Computed values

r2SCAN gives Na2Ti3O6 (No. 12) (element: Li) a maximum lattice strain upon complete lithium intercalation of 4.0 %, a mean potential for lithium intercalation of 1.06 V and a Li insertion capacity of 92 mAh/g.